Simulation summary

RPBE ΔSCF on r2SCAN+rVV10 geometries run on gaseous tricarbonyl(methylcyclopentadienyl)manganese (Mn(MeCp)(CO)3), Mn atom (bonded to 8 C), isolated molecule (remark: its lab check passed, but lacked some of these elements; its calibration, in a metal, may not carry over; less sure for a transition metal in a compound) finished: Mn 2p3/2 binding energy (referenced to the vacuum level, calibrated to one measured line) = 646.06 eV